formula & system & method & remark & valence band maximum relative to the vacuum above [eV] & conduction band minimum relative to the vacuum above [eV] \\
\hline
5-layer WSe$_{2}$ slab with the stacking sequence AbA-BcB-AbA-CaC-AbA & site order: bottom to top, uppercase = anion & DFT-LDA & not checked against measurements & -5.050 & -4.090 \\